DFT results

## ordered Ga0.25Al0.75N [P-43m], O-on-N substitution, 1 in every 16 substituted
MACE-MPA-0 (machine-learned potential) results
substitution energy E_sub: -2.19 eV

## Bi2InGaO6 [R3], Cd-on-Bi substitution (3-fold site), 1 in every 6 substituted
PBE results
substitution energy E_sub: 0.51 eV

## ordered Hf0.5Zr0.5O2 [Pc], La-on-Zr substitution, 1 in every 4 substituted
r²SCAN results
remark: doubtful
substitution energy E_sub: 3.58 eV

## NiSi3P4 [Fmm2], As-on-Si substitution (site 2 of 2), +0.75% (110) epitaxial strain, dopant fraction 1/12
PBEsol results
substitution energy E_sub: 1.50 eV

## ordered Sn0.5Ge0.5 [P-3m1], Sb-on-Ge substitution, 1 in every 18 substituted
MACE-MPA-0 (machine-learned potential) results
substitution energy E_sub: -0.02 eV

## inverse spinel Cd2SnO4 [Imma], N substituting for O (next to 3 Cd and 1 Sn), 1 in 16
SevenNet-0 (machine-learned potential) results
substitution energy E_sub: 4.43 eV

## Ac2O2BrCl [P4mm], I-on-Cl substitution, 1 in every 4 substituted
MACE-MPA-0 (machine-learned potential) results
substitution energy E_sub: 1.28 eV

## Co2Si [Pnma], Cu-on-Co substitution (site 1 of 2), 1 in every 16 substituted
SevenNet-0 (machine-learned potential) results
substitution energy E_sub: 0.68 eV

## Ag2F [P-3m1], N-on-F substitution, 1 in every 9 substituted
SevenNet-0 (machine-learned potential) results
substitution energy E_sub: 5.70 eV

## CdZnSSe [P3m1], P-on-Se substitution (next to 1 Cd and 3 Zn), 1 in every 8 substituted
LDA results
substitution energy E_sub: 1.71 eV

## ordered Si1.5Ge0.5C [I-4m2], P-on-Ge substitution, 1 in every 5 substituted
r²SCAN+rVV10 results
remark: doubtful: it includes the strain energy of another functional's geometry
substitution energy E_sub: -1.04 eV

## Sr3Ge2As4 [P2_1/c], P-on-As substitution (site 2 of 4), 1 in every 16 substituted
PET-MAD-S 1.6 (machine-learned potential) results
substitution energy E_sub: 0.02 eV

## GaS, Sb-on-S substitution in a sheet, 1 in every 18 substituted
LDA results
remark: doubtful: it includes the strain energy of another functional's geometry
substitution energy E_sub: 2.98 eV

## PdSe2 [Pa-3], Bi-on-Se substitution, 1 in every 16 substituted
PET-MAD-S 1.6 (machine-learned potential) results
remark: doubtful: it includes the strain energy of another functional's geometry
substitution energy E_sub: -0.13 eV

## Si2GeN4 [P21/m], S substituting for N (site 4 of 4), 1 in 16
PBE+D3(BJ) results
remark: doubtful: it includes the strain energy of another functional's geometry
substitution energy E_sub: 4.40 eV

## C [I4_1/amd], N at a substitutional site, -1% (001) epitaxial strain, dopant fraction 1/32
PBE results
remark: doubtful: it includes the strain energy of another functional's geometry
substitution energy E_sub: 4.59 eV

## ZnSiN2 [R3m], C-on-N substitution (next to 1 Si), 1 in every 14 substituted
MACE-MPA-0 (machine-learned potential) results
substitution energy E_sub: 2.47 eV

## TiSnS3Se [P3m1], Br-on-Se substitution, 1 in every 4 substituted
r²SCAN+D3(BJ) results
substitution energy E_sub: -0.55 eV

## Sb2S3 [C2/m], Br substituting for S (3-fold site), 1 in 18
PET-OMat-S+D3(BJ) (machine-learned potential) results
substitution energy E_sub: -0.12 eV

## ordered Si0.25Ge0.75 [P-4m2], As-on-Si substitution, 1 in every 8 substituted
MACE-MPA-0 (machine-learned potential) results
substitution energy E_sub: 0.05 eV

## LiC6 [P6/mmm], Mg-on-Li substitution, -3% (0001) epitaxial strain, dopant fraction 1/6
PET-OMAD-S (machine-learned potential) results
substitution energy E_sub: 2.05 eV

## ordered Sn0.2Si0.8C [P3m1], N-on-C substitution (site 4 of 5), 1 in every 15 substituted
PBE results
substitution energy E_sub: 0.09 eV

## thortveitite-type Y2Si2O7, Ga-on-Si substitution, 1 in every 6 substituted
MACE-MPA-0 (machine-learned potential) results
substitution energy E_sub: 4.37 eV

## In2Ga2Se3Te [P3m1], Sb-on-Te substitution, 1 in every 4 substituted
PBE+D4 results
remark: doubtful: it includes the strain energy of another functional's geometry
substitution energy E_sub: 0.96 eV